Computed values

Crystal; Space group; System; Method; Result; observed
KLuO2; R-3m; (10-17) surface; r2SCAN+rVV10; specific surface energy 1.0 J/m^2; -
LiAgGa2; F-43m; -; r2SCAN+rVV10; magnetization M 0.0 μB per atom; -
alpha'-strontium orthosilicate; Pnma; -; r²SCAN; "crystallographic density D_x 4.56 g/cm³; energy relative to competing phases 6 meV atom⁻¹; cohesive energy per atom 6.09 eV/atom"; density = 4.5 g/cm³ (orthorhombic, 298 K)
Y4IrIn; F-43m; -; r²SCAN; average volume per atom 27 Å^3/atom; -
Ag2HgSnTe3S; Cm; (010) face; r2SCAN+rVV10; specific surface energy 0.4 J/m^2; -
TaCo2B4; Immm; (001) face, treated as non-magnetic; r²SCAN; specific surface energy 2.8 J/m^2; -
Na32Mn7TaO32; P1; -; r2SCAN+U; "G 27 GPa; elastic modulus 71 GPa"; -
Ga3AlAs4; I-42m; (211) face; r²SCAN; specific surface energy 0.9 J/m^2; -